First-principles data

Crystal	Functional	Remark	log₁₀ of the second-order rate constant (cm³ molecule⁻¹ s⁻¹) in the infinite-pressure limit at 100 °C	log₁₀ of the second-order rate constant (cm³ molecule⁻¹ s⁻¹) in the infinite-pressure limit at 200 °C	log₁₀ of the second-order rate constant (cm³ molecule⁻¹ s⁻¹) in the infinite-pressure limit at 300 °C	log₁₀ of the second-order rate constant (cm³ molecule⁻¹ s⁻¹) in the infinite-pressure limit at 400 °C
vapor-phase conversion of Si(CH3)4 and CH3 into Si(CH2)(CH3)3 and CH4 by an abstraction mechanism	transition-state theory with Eckart tunneling on ωB97M-V//ωB97X-D3(BJ)	-	-18.2	-17.1	-16.2	-15.6
the gas-phase oxidative addition Co(CO)3 + CH3OH → CoH(CH3O)(CO)3	transition-state theory with Eckart tunneling on CCSD(T)//ωB97X-D3(BJ)	the same calculation in ωB97M-V missed its lab check on rates; a large T1 diagnostic; may be far slower at low pressure; its basis overbinds saddles with such heavy atoms, so the barrier is probably too low	-22.1	-20.3	-19.1	-18.3
gas-phase formation of Sn(CH3O)3Cl and HCl from Sn(CH3O)2Cl2 and CH3OH by protonolysis	transition-state theory with Eckart tunneling on ωB97M-V//ωB97X-D3(BJ)	this method missed its lab check on rates	-20.6	-19.3	-18.5	-17.8
vapor-phase conversion of PtCl2(CO)2 and GeH4 into PtHCl(CO)2 and GeH3Cl by exchange of ligands	transition-state theory with Eckart tunneling on PW6B95-D3(BJ)//ωB97X-D3(BJ)	not checked against measurements	-28.4	-25.2	-23.1	-21.6
oxygen-transfer redox reaction Pt(CH3)2(CO)2(g) + N2O(g) → PtO(CH3)2(CO)2(g) + N2(g)	transition-state theory with Eckart tunneling on PW6B95-D3(BJ)//ωB97X-D3(BJ)	the same calculation in ωB97M-V missed its lab check on rates; a far lower saddle may exist	-44.4	-37.7	-33.3	-30.2
oxidative addition PtCl2(CO)(g) + Cl2(g) → PtCl4(CO)(g)	transition-state theory with Eckart tunneling on PBE0-D3(BJ)//ωB97X-D3(BJ)	the same calculation in ωB97M-V missed its lab check on rates; spin-contaminated; may be far slower at low pressure	-17.6	-16.8	-16.3	-15.9
gas-phase formation of WBrCl4 and HCl from WCl5 and HBr by protonolysis	transition-state theory with Eckart tunneling on r²SCAN-D4//ωB97X-D3(BJ)	the same calculation in ωB97M-V missed its lab check on rates; strong spin-orbit coupling is left out	-13.4	-13.3	-13.2	-13.1
gas-phase formation of Hf(NH2NH)(CH3O)3 and CH3OH from Hf(CH3O)4 and N2H4 by protonolysis	transition-state theory with Eckart tunneling on ωB97M-V//ωB97X-D3(BJ)	this method missed its lab check on rates	-15.5	-15.1	-14.8	-14.6